Computed values

formula & space group & functional & remark & calculated band gap [eV] \\
\hline
Cs2NaPrF6 & Fm-3m & HSE & 4f levels left out & 8.9 \\